Computed values

formula & symmetry & case & method & conduction-band effective mass [m_e] \\
\hline
In3Al5P6As2 & R3m, No. 160 & - & r2SCAN meta-GGA & 0.37 \\
C2H6Zn & P2_1/c, No. 14 & under an applied pressure of 1 GPa & r2SCAN+D3(BJ) & 1.41 \\